First-principles data

We ran r²SCAN and r²SCAN+rVV10 on BaLaCuTeS₂ [Cmcm] and found that its frequency of the highest polar LO mode is 279 cm^-1.
We ran DFT-r2SCAN on Na₅Nd₄Ge₄O₁₆F [I4̄] and found that its frequency of the highest polar LO mode is 838 cm^-1.
We ran DFT-r2SCAN on CaIn₂O₄ [Fd3̄m] and found that its frequency of the highest polar LO mode is 588 cm^-1.
We ran r²SCAN and r²SCAN+rVV10 on AgZnInSe3 [Cm] and found that its frequency of the highest polar LO mode is 250 cm^-1.